Calculated properties

compound	space group	case	functional	remark	result
AgMgRhH6	F-43m	-	mBEEF	-	directional harmonic mean hole mass ⟨1/m_h*⟩⁻¹ 0.940 m_0
Al4NAs2Bi	I-4	-	SevenNet-l3i5 (machine-learned potential)	-	enthalpy of formation -0.33 eV per atom
rocksalt AlN	-	+1.2% (001) biaxial strain	DFT-r2SCAN	-	total energy per atom referenced to zero strain 3.505 meV atom⁻¹; average in-plane stress (σ_xx + σ_yy)/2 (tensile > 0) 5.784 GPa
RbK3S2	P-4m2	-	AM05	-	cell volume per atom 34.5 Å³ per atom
Hf3TiPd2	P4mm	-	DFT-PBEsol	-	resistivity–mean free path product in the basal plane 11.49 10⁻¹⁶ Ω m²; ρ_0λ along c 16.51 10⁻¹⁶ Ω m²; isotropic Poisson ratio (VRH) 0.316; isotropic aggregate V_P 4.364 km/s; S-wave velocity of the polycrystalline material 2.262 km/s; θ_D from the mean sound velocity 287.6 K
Ge4C	R3m	-	DFT-PBEsol	-	average DOS within approximately ±0.2 eV of the Fermi level 0.157 states/eV per atom
Sr4TeSe3	R-3m	-	DFT-PBEsol	-	enthalpy of formation -1.99 eV per atom
LiAlS2	R-3m	-	AM05	-	cell volume per atom 19.4 Å³ per atom
Ba2AlO3Br	P4/nmm	-	DFT-r2SCAN	without LO-TO splitting	top zone-centre optical mode 714 1/cm
HfTi3P2	I4mm	-	r2SCAN+SOC	-	average DOS within approximately ±0.2 eV of the Fermi level 0.502 states/eV per atom
B2 TiCo	Pm-3m	+4.5% shear strain between [001] and [110]	r2SCAN+SOC	-	magnetic moment per atom 0.44 μ_B/atom
CsBe4P3	P4/mmm	-	DFT-HSE06	-	theoretical minimum direct band gap 1.568 eV
Ge5SnS5Te	P3m1	-	DFT-r2SCAN	doubtful: it relaxed to a cell whose proportions differ from the given one's by over 8%; without LO-TO splitting	top zone-centre optical mode 340 1/cm
SnHfO3	R3m	relaxed from R3m	DFT-PBEsol	-	cell volume per atom 14.2 Å³ per atom
PNO2F6	Cmmm	at p = 2 GPa	rVV10	-	theoretical minimum direct band gap 3.169 eV
RhIr2Mg3	P4/mmm	using the RhNi2Mg3 cell parameters	optB88-vdW	-	average DOS within approximately ±0.2 eV of the Fermi level 0.726 states/eV per atom
LaAg4Zn2	I4/mmm	-	DFT-r2SCAN	-	average DOS within approximately ±0.2 eV of the Fermi level 0.466 states/eV per atom
CrCo3	Pm-3m	-	DFT-r2SCAN	-	average DOS within approximately ±0.2 eV of the Fermi level 1.359 states/eV per atom; avg. Fermi velocity v_F 2.178 10⁵ m/s
HfGaGe	Imma	-	SG4	doubtful: it relaxed to a cell whose proportions differ from the given one's by over 8%	enthalpy of formation -0.24 eV per atom
GaAlAs2	Cm	-	PBEsol+D3(BJ)	-	cell volume per atom 22.4 Å³ per atom
SrCo2CuO4	P4/mmm	-	DFT-HSE06	doubtful: the cell isn't fully relaxed	theoretical electronic band gap 1.59 eV
Nb5W3	R32	-	DFT-r2SCAN	-	density 12.00 g/cm^3; nearest-neighbor distance averaged over all atoms 2.661 Å; unit cell dimension a 7.432 Å; c 8.818 Å; mean W–neighbor distance (12 nearest neighbors) 2.972 Å; mean Nb–neighbor distance (12 nearest neighbors) 2.953 Å
Hf2Ti2O	P4/mmm	-	BEEF-vdW	-	enthalpy of formation -1.03 eV per atom
NbAg4	I4/m	-3% biaxial strain in the (001) plane	PET-OMAD-S (machine-learned potential)	-	cell volume per atom 16.4 Å³ per atom